## beta-Ga2O3 [C2/m], Zn on Ga's site next to interstitial Ga, in its lowest form at each charge
r²SCAN results
remark: not checked against measurements
lowest of the three principal elastic dipole components, charge +2, Fermi level pinned to the VBM (positive = lattice dilation): 9.9 eV
P2 (principal elastic dipole components ordered P1 ≤ P2 ≤ P3, positive = expansive), q = +2, EF = E_VBM: 17.1 eV
highest principal component of the elastic dipole tensor, P_max (charge state +2, Fermi level at the valence band maximum, positive for expansion of the host): 22.5 eV

## zinc-blende GaSb [F-43m], I on Sb's site
HSE06 results
remark: an unsure finite-size correction; spin-orbit coupling matters here, and is left out
trap level Et − Ev (2+/0): 0.79 eV
trap depth Ec − Et (2+/0): 0.09 eV

## (111) CdF2 surface, reaction Cd* + F* + H2(g) → CdH* + HF(g) at a top Cd atom (originally bonded to 7 F), 1.50 nm² cell
HSE06-D3(BJ)//r²SCAN+rVV10 results
remark: not checked against measurements; a state may be metastable
ligand-uptake reaction energy: 1.22 eV

## hydroxylated (0001) surface of α-Al2O3 with a bridging OH density of 15.3 nm⁻², O atom (in a molecule with no bond to the surface; bonded to C and Si; accepting 2 H bonds from O) of intact adsorbed SiMe3(OEt), coverage 0.73 per nm²
PBEsol ΔSCF on r²SCAN+rVV10 geometries results
remark: its lab check passed, but had no case like this
binding energy Eb of the oxygen 1s level with respect to the vacuum level of the surface without adsorbates (calibrated to one measured line): 536.89 eV
oxygen 1s core-electron binding energy shift (ΔCEBE) from the same level in the substrate: 2.55 eV

## 4H-SiC(0001), with one H on each top Si atom, etch step (*C)3Si• + F2(g) → (*C)3SiF + F(g) (the dangling bond taking F from F2), 0.98 nm² cell
r²SCAN+rVV10 results
remark: on the hexagonally stacked one of this polytype's two terraces
calculated band gap of the thin slab before the reaction step, including surface states: 1.74 eV

## Sc single atom on a free-standing 1H-MoSe2 monolayer with a single O-for-Se substitution in the top Se layer
RPBE on r²SCAN+rVV10 geometries results
remark: the same calculation in r2SCAN+rVV10 missed its lab check
adsorption energy at the most stable site, relative to the isolated atom (positive = bound): 2.73 eV
saddle-point energy for passing through, measured from the free-atom limit: -0.15 eV
lowest-energy-site energy with respect to an adatom on the pristine monolayer: -1.44 eV
transition-state energy of through-layer migration, adatom on the pristine layer as reference: 1.15 eV

## interstitial oxygen near the interface between HfO2 and Si(001), 0.7 Å into the Si from interface 1, the upper (001) face of Si against HfO2, bonded to 2 Hf + 1 Si at charge 0, bonded to 3 Hf at charge -2
TASK results
remark: one site in one model; shallow levels aren't counted; the defect moves or rebonds away from this site
Fermi-level-independent charge state within the band gap of Si: 0.00 e

## Ir in place of one Al atom 2.9 Å below the Al-terminated NiAl(100) surface
r²SCAN+rVV10 on rescaled rev-vdW-DF2 geometries results
remark: the same calculation in rev-vdW-DF2 missed its lab check on pure metals
solute segregation energy (zero at the corresponding site 5.7 Å deep, negative where this site is more stable): -0.69 eV

## amorphous InGaZnO_x (In/Ga/Zn molar ratio 2/1/2), metal with a share of the trapped electrons at an O vacancy holding one H (charge -1; with two electrons trapped on metals)
r²SCAN results
remark: such values missed their lab check; a learned potential made the glass; most sites may ionize in a larger cell; some sites include a lasting rearrangement of the glass; most sites are probably less stable than at charge +1
site-averaged magnitude of the ⁶⁷Zn NMR quadrupolar coupling C_Q (5 such Zn sites): 25.1 MHz
smallest absolute ⁶⁷Zn quadrupole coupling constant C_Q among 5 sites occupied by Zn: 13.5 MHz
maximum magnitude of the ⁶⁷Zn quadrupolar coupling constant C_Q over 5 sites where that atom is Zn: 35.2 MHz
standard deviation (1σ) of the magnitude of the ⁶⁷Zn quadrupolar coupling constant C_Q over 5 Zn sites: 9.4 MHz

## titanium aluminum nitride (Ti2AlN) [No. 194], vacancy-mediated migration of Fe, on Al's site, paired with a vacancy of Al
RPBE on r²SCAN geometries results
remark: the same calculation in r2SCAN missed its lab check; diffusion in real samples may be far faster
activation energy for diffusion including the vacancy formation energy relative to bulk aluminum: 3.74 eV

## Si [No. 227], Cd substituting for Si at the Lomer dislocation, Burgers vector 1/2⟨110⟩, line along ⟨110⟩, glide plane (001), core structure: 5/7 ring, one defect per 15.4 Å of line
HSE06 on r²SCAN geometries results
remark: the same calculation in r2SCAN missed its lab check; the crystal between the cell's cores is strongly sheared
defect–dislocation binding energy at EF = EV + 0.23 eV, positive for attraction: 1.60 eV
defect–dislocation binding energy at EF = EV + 0.93 eV, positive for attraction: 1.98 eV

## bare Ti(0001), reaction H2 → H* + H* (dissociative adsorption), 1.19 nm² cell
r²SCAN+rVV10 results
remark: r2SCAN+rVV10's magnetism here may be an artefact
zero-point vibrational contribution to the energy of reaction, with the separated reactants as the zero of energy and the product as the final state: 0.11 eV

## N segregated at the Σ5 (310)[001] symmetric tilt grain boundary in fcc Au, substituting on the most compressed Au site, one solute atom per 0.54 nm²
r²SCAN results
remark: this method missed its lab check; the solute relaxes over 1 Å off that site
energy of the segregated solute minus that of the solute on an interstitial site in bulk Au: -0.13 eV

## Ir(111) with one fcc-bound O atom per four top-layer Ir atoms (2×2 periodicity), surface Ir atom (bonded to 9 Ir, and to Cl of the adsorbate; 1.2 Å below the adsorbate-free surface's top heavy atom; one of 3 alike) beside reacted SiMe2Cl2 (split into C2H6ClSi (on Ir and O) and Cl (on Ir)), coverage 0.98 per nm²
r²SCAN+rVV10 results
remark: other products may be lower
d_min(Ir–Ir): 2.67 Å
largest bonded Ir–Ir distance: 2.75 Å
d(Ir–Cl_ads): 2.48 Å

## α-cristobalite SiO2(101) with 4.9 single silanols per nm², reaction O-H* + SiCl4 + NMe3 → O-SiCl3* + NMe3·HCl (first ligand exchange), 1.63 nm² cell
rev-vdW-DF2//r²SCAN+rVV10 results
remark: r2SCAN+rVV10 missed its lab check on barriers; a lower path may exist
energy barrier relative to the adsorbed reactants: 0.74 eV
energy of the transition state with respect to the infinitely separated reactants: -0.57 eV
ΔE‡_rev (adsorbed products → TS): 1.80 eV
effective barrier with desorption included (largest climb from any state to a later one along the reaction path): 1.33 eV

## substitutional Ti on the Al site at the coincidence-site interface of Al-terminated θ-CuAl2(001) and TiN(001), one solute atom per 0.72 nm², matched at 1:4 surface cells, rotated by 0°, TiN strained by 0.3% and 0.3%
RPBE results
remark: the same calculation in r2SCAN missed its lab check; an idealized interface, with no sites tried inside the TiN
Rice-Wang change in work of separation per solute atom, solute on the TiN fracture surface (negative if embrittling): 3.29 eV

## HF-mediated Si-O bond rupture of Si(C(CH3)3)(OH)2-OSiH3 in aqueous solution, a cluster model of a low-dielectric-constant film or silane monolayer, 3 further explicit waters, etchant at 1 mol/L, associative path
PBE0-D3(BJ)/SMD//B3LYP-D4 results
remark: this method missed its lab check
Δ‡G at 25 °C (greatest increase from the reactants or any preceding local minimum): 81.1 kJ mol⁻¹
log₁₀(k_TST/s⁻¹) per bond (25 °C, [etchant] = 1 M): -1.4

## Zn_Hf defect near the interface between amorphous HfO2 and the amorphous InGaZn4O7 beneath it, 1.0 Å into the amorphous HfO2 from interface 2, at a site bonded to 7 O, Fermi level at the VBM of amorphous InGaZn4O7, against hcp Zn and hcp Hf
HSE06 results
remark: one site in one model; not converged with the cell's size; a hybrid's energy for a metal is a doubtful reference; not checked against measurements
E^f (q = -2): 13.02 eV

## amorphous Si2N2O with 1.7 NH2, 3.4 OH and 3.4 NH per nm², after adsorbing 0.8 HF per nm², 1.18 nm² cell
HSE06//r²SCAN+rVV10 results
remark: a rebuilt layer, which a real surface needn't reach; one patch of a glass that a learned potential made; the starting surface has a lower form
valence band maximum of the slab's upper half relative to vacuum: -6.74 eV
E_CBM − E_vac for the slab's top half: -1.12 eV

## fluorine-doped rutile GeO2 (P42/mnm), 3.12% O-site substitution, 2.2×10²¹ cm⁻³, periodic array of neutral dopants, at the undoped r2SCAN lattice, no spin-orbit coupling
r²SCAN results
remark: not checked against measurements
EV(doped) − EV(undoped) with the host cores aligned: -0.091 eV
band-unfolding weight of the VBM state: 97 %
F-projected weight of the valence-band edge: 0.4 %
conduction-band shift ΔEc relative to the undoped crystal, aligned at the host cores: -0.179 eV
CBM spectral weight: 98 %
fraction of the conduction band edge state on fluorine: 0.8 %

## Co [No. 225], H atom adsorption on the (111) surface, unreconstructed, with the B step (close-packed, with a triangular microfacet), on the vicinal (332) surface with terraces 11.3 Å wide, one H per 7.3 Å of step, with H at the step, in an fcc hollow, bonded to 2 Co of the step's edge and 1 Co of the terrace
RPBE on rescaled PBEsol geometries results
local magnetic moment on H: 0.0 μ_B

## amorphous In-Ga-Zn oxide (In:Ga:Zn = 1:1:2), O vacancy (charge +1)
HSE06 on r²SCAN geometries results
remark: not checked against measurements; a learned potential made the glass; such forms are almost never the stable ones; some sites may ionize in a larger cell; some sites aren't minima in HSE06
second-moment width √M2 of the whole EPR spectrum from In, Ga and H hyperfine couplings (mean value for 37 sites): 181.0 mT
smallest overall electron spin resonance rms line width due to In, Ga and H hyperfine structure among 37 sites: 16.2 mT
greatest overall electron spin resonance rms line width due to In, Ga and H hyperfine structure among 37 sites: 557.2 mT
spread in overall ESR rms width from combined In, Ga and H hfs (1σ over 37 sites): 162.3 mT

## single Sr atom on freestanding 1T-HfSe2 monolayer with one Se vacancy in the top Se layer
HSE06+rVV10 on r²SCAN+rVV10 geometries results
remark: not checked against measurements; may not be converged; assumes that the spin changes freely
permeation barrier through the sheet from the upper side, relative to the adsorption site where the atom lands: 3.30 eV
permeation barrier through the sheet from the lower side, relative to the adsorption site where the atom lands: 2.71 eV

## amorphous InGaZnO_x (In/Ga/Zn molar ratio 10/1/1), O atom (bonded to 3 In and 1 Ga; 2.42 Å from the defect) at interstitial H (charge -1; as H on metal; nearest metals In at 1.9 Å, In at 2.1 Å, Ga at 2.3 Å, Ga at 2.6 Å and In at 2.8 Å)
LAK on r²SCAN geometries results
remark: such values missed their lab check; a learned potential made the glass; usually not the lowest form at this charge
¹⁷O C_Q: -3.74 MHz

## interstitially incorporated Ti in amorphous HfSiO4, charge +2, Fermi level at mid-gap, mean over cells' lowest sites
PBEsol on r²SCAN geometries results
remark: not checked against measurements; a learned potential made the glass; this method may prefer other sites
solution energy with respect to elemental bulk Ti: -1.00 eV
incorporation energy relative to an isolated Ti atom: -6.83 eV

## polar orthorhombic (Pca21) HfO2 with Sn on 6.25% of the cation sites, clamped to the polar phase's (001) plane at -2% biaxial strain, in its own lowest orientation, one quasi-random Hf30Sn2O64 cell
r²SCAN results
remark: not checked against measurements
calculated bandgap energy (counting any defect levels): 4.5 eV

## m-HfO2, La–C complex (La(Hf)–C(O)), charge -1, at a 4-fold site of O, C1 symmetry, atom: the defect's C, with 1 O, 3 Hf and 1 La as neighbours
r²SCAN results
largest wavenumber from the one-atom partial Hessian (rest of the lattice frozen): 848 cm^-1
ν̃_E (intermediate-stiffness axis, all other atoms fixed): 604 cm^-1
single-atom vibrational frequency in the softest direction with all other atoms frozen: 529 cm^-1

## hexagonal GaN, F–Ca complex (F(i)–Ca(Ga)), charge -1, spin 1/2, about C1 symmetry, nucleus: F with 3 Ga at 2.00 to 2.19 Å, 1 Ca at 2.19 Å and 1 N at 2.25 Å, part of the defect, 2.25 Å from the atom with the most spin
r²SCAN on HSE06 geometries results
remark: in a test radical the isotropic part was over 25% off the all-electron value
Fermi contact hyperfine constant for ¹⁹F: 79.9 MHz
axial component b of the fluorine-19 hyperfine interaction (A∥ = a_iso + 2b): 83.0 MHz

## bare Cu(111), surface Cu atom (bonded to H and 9 Cu, and to Si of the adsorbate; 0.1 Å above the adsorbate-free surface's top heavy atom) beside the adsorbed product of the step SiH2Cl* → SiH2* + Cl* (earlier: SiH2Cl2 dissociates at its bond to Cl), coverage 1.14 per nm²
r²SCAN on r²SCAN+rVV10 geometries results
remark: the product may have lower forms
Bader effective charge of copper in the ground state: 0.06 e
Bader charge on Cu in the core-hole state, including the charge of the hole: 0.57 e

## Ti(N(CH3)2)3Cp adsorbed on Si-terminated C54-TiSi2(111) precovered with 17.6 Ti per nm², 1.82 nm² cell
rev-vdW-DF2 results
remark: this method missed its lab check on clean surfaces
formation energy E_f with respect to Ti(N(CH3)2)3Cp(g): -3.61 eV

## rhodium silicide (RhSi) [No. 62], Ag in solid solution, rich limits set by the pure elements or spontaneous vacancies, ignoring other compounds
RPBE on r²SCAN geometries results
remark: the same calculation in r2SCAN missed its lab check; this route is in doubt
equilibrium activation energy for diffusion by the Rh vacancy mechanism, relative to its most stable site (Rh-rich limit): 5.74 eV
equilibrium Ea for Rh-vacancy-assisted diffusion from the ground-state site, Si-rich: 3.63 eV

## (V_N + 2H) defect near the interface of Si3N4 with the Si(001) substrate, 3.7 Å into the amorphous Si3N4 from interface 1
HSE06 results
remark: one site in one model; the passivant doesn't stay bonded at the defect; not checked against measurements
binding energy (positive if bound) relative to 2 separate atoms of interstitial H 4.3 Å into the amorphous Si3N4 (Fermi level at the VBM of Si): -0.54 eV
binding energy (positive if bound) relative to 2 separate atoms of interstitial H 4.3 Å into the amorphous Si3N4 (Fermi level at mid-gap of Si): 0.59 eV